Sc3GaAlN5 (space group R3m, #160) by PET-OMat-S (machine-learned potential) → volume 13 Å³ per atom